Simulation summary

With HSE, we obtain for a (100) slab of Al2LaPd5 [#139] (8.3 Å thick film) an electronic density of states near the Fermi level (within about 0.2 eV) of 0.405 states/eV per atom. Calculations on As substituting for Se (site 2 of 4) in CdZn5S2Se4 [P1] (1 in 8) with r²SCAN (remark: doubtful: the moment doesn't fit the electron count, so bands are partly filled on this k-mesh) yield a total magnetic moment per cell of 0.556 μB and a maximum local spin moment of 0.112 μB. With r²SCAN+SOC, we obtain for the (10-10) surface of Ti6SnSb2 [P-62m] (12.4 Å film) a workfunction of 3.85 eV. With HSE, we obtain for V_La[0] in Ag3LaZn2 [#191] (36 atoms per supercell, pure elements as reference) (remark: doubtful: it includes the strain energy of another functional's geometry) a formation enthalpy of 2.47 eV. Calculations on a (001) slab of NiSiSr [#198] (9.4 Å thick film) with HSE yield a theoretical bandgap energy of 0.00 eV. With r²SCAN, we obtain for a (11-20) slab of CuNiSb2 [#164] (4.0 Å thick film) a mean distance to the closest neighbouring atom of 2.467 Å, a slab thickness d between the centres of the outermost atoms of 2.343 Å and a smallest interatomic separation of 2.449 Å. With GGA-PBEsol, we obtain for K2NaLiPbO4 [Cm] (remark: doubtful: the cell and its end members may not have kept one structure) a mixing energy relative to K2Li2PbO4 and K2Na2PbO4 in the C2/m structure of 58.28 meV atom⁻¹. Calculations on Zn_In (next to 4 Sb) in AsIn5P2Sb2 [#22] (site fraction 1/15) with r²SCAN yield a lattice parameter a of 6.129 Å, a lattice parameter b of 6.131 Å, a c lattice constant of 31.24 Å, an average bond length at the dopant site (4 nearest neighbors) of 2.611 Å and a relative change in volume per atom of -1.716 %. With rVV10, we obtain for B substituting for C in Hf4C2SbTe [P-6m2] (1 in 8) an electronic density of states near the Fermi level (within about 0.4 eV) of 0.365 states/eV per atom. Calculations on a freestanding sheet of Pt3Se7TaTe [#6] (2L) with rVV10 yield a cleavage energy E_cl of 0.47 J/m2. Calculations on a freestanding sheet of Mo5S7SeTe2 [#8] (number of layers: 1) with SevenNet-l3i5+D3(BJ) (machine-learned potential) yield an enthalpy of formation of -0.71 eV per atom. With HSE, we obtain for a (110) surface slab of NiSc (about 9 Å thick, with copper in place of the outermost nickel) a theoretical bandgap energy of 0.00 eV. With r²SCAN, we obtain for V_S[0] (next to 1 Cd and 3 Zn) in CdS3Zn2 [#44] (supercell of 30 atoms) an average outward breathing displacement of the defect's nearest neighbours of -0.196 Å and a maximum atomic displacement in the host lattice of 0.882 Å. Calculations on the (100) surface of Rb2PBr5 [I4mm] (15.4 Å film) with HSE yield an E_vac − E_CBM of 3.02 eV. With PET-OMat-S+D3(BJ) (machine-learned potential), we obtain for CdCs4F8Fe [#65] a maximum phonon frequency at Γ (simulation cell) of 418.8 1/cm and a mixing energy relative to Cs2CdF4 and Cs2FeF4 in the I4/mmm structure of -3.485 meV atom⁻¹. With mBEEF, we obtain for S_Se (site 1 of 3) in a sheet of ordered WSe1.5Te0.5 (S doping level: 5.56%) (remark: doubtful) an E_vac − E_CBM of 5.30 eV.